Computed values

Formula	Space group	Case	Functional	Remark	Result
Cs2Sr3Cl8	C2/m	interstitial Ni	r2SCAN+rVV10	-	volume occupied by a single inserted Ni atom -195.8 Å3; change in total magnetization of the cell upon insertion of one Ni atom 0.00 μ_B
monoclinic CoGe	-	point defect Ni_i	r2SCAN meta-GGA	with one Co atom pushed out of its site	volume occupied by a single inserted Ni atom 7.3 Å3
Fe5B2	Cmmm	point defect Ni_i	r2SCAN meta-GGA	with one B atom pushed out of its site	volume occupied by a single inserted Ni atom 15.2 Å3
VS	P6_3/mmc	point defect Ni_i	r2SCAN meta-GGA	-	volume occupied by a single inserted Ni atom -3.4 Å3; change in total magnetization of the cell upon insertion of one Ni atom 0.00 μ_B
BaCu10P4	C2/m	interstitial Ni	r2SCAN meta-GGA	with one Cu atom pushed out of its site	volume occupied by a single inserted Ni atom 15.2 Å3
Fe2Pt	I4_1/amd	point defect Ni_i	r2SCAN meta-GGA	-	volume occupied by a single inserted Ni atom 10.6 Å3; change in total magnetization of the cell upon insertion of one Ni atom 0.19 μ_B
Ca2ScO3	Immm	interstitial Ni	r2SCAN meta-GGA	-	volume occupied by a single inserted Ni atom 33.3 Å3; change in total magnetization of the cell upon insertion of one Ni atom 0.00 μ_B
SrNb8O14	Pbam	point defect Ni_i	r2SCAN meta-GGA	-	volume occupied by a single inserted Ni atom 11.3 Å3; change in total magnetization of the cell upon insertion of one Ni atom 2.12 μ_B
Fe5AlSi4	P4/mmm	point defect Ni_i	r2SCAN meta-GGA	-	volume occupied by a single inserted Ni atom 26.2 Å3; change in total magnetization of the cell upon insertion of one Ni atom 4.84 μ_B
InAlO2	R-3m	point defect Ni_i	DFT (PBEsol)	-	volume occupied by a single inserted Ni atom 18.1 Å3; change in total magnetization of the cell upon insertion of one Ni atom 0.00 μ_B
Cs2K2TeO5	P42/mnm	interstitial Ni	r2SCAN meta-GGA	-	volume occupied by a single inserted Ni atom 45.6 Å3; change in total magnetization of the cell upon insertion of one Ni atom 2 μ_B